Task: estimate the DD-PBE0 on HSE06 geometries result for Ca on Ga's site next to Fe on Ga's site in wurtzite GaN (space group P63mc) (charge 0, spin 2, about Cs symmetry, nucleus: Ga with 4 N at 1.93 to 1.98 Å, 3.13 Å from the atom with the most spin, mean of 2 alike) (remark: the isotropic part lacks core polarization).
Answer: isotropic ⁶⁹Ga hyperfine coupling a 10.2 MHz and axial ⁶⁹Ga hyperfine coupling b (A∥ = a + 2b) 0.78 MHz